First-principles data

formula  space group  system  measured  theory  result
HfZrV$_{2}$Si$_{2}$Ge$_{2}$  Pmm2, orthorhombic  -1.5% uniaxial strain parallel to [001]  -  PBEsol  lattice parameter along the a axis 3.967 angstrom; lattice parameter b 13.62 angstrom; cell parameter along the c axis 4.683 angstrom; calculated density 7.524 g cm⁻³; avg. NN distance r$_{NN}$ 2.629 angstrom; shortest Zr–X distance (X in the first shell) 2.699 angstrom
potassium fluoride  Fm-3m, cubic  +1.5% uniaxial strain parallel to [111]  unstrained KF (rocksalt, Fm-3m): band gap = 10.7 eV  PBEsol  theoretical band gap E$_{g}$ 6.09 eV
zinc-blende AlAs  F-43m  -1.5% biaxial strain in the (001) plane  -  PBE  E(ε) − E(0) 3.708 meV/atom; average of the two in-plane principal stresses (tension taken as positive) -1.681 GPa
Li2NbOsO6  R-3  -  -  MACE-MPA-0 (machine-learned potential)  formation energy per atom -2.02 eV per atom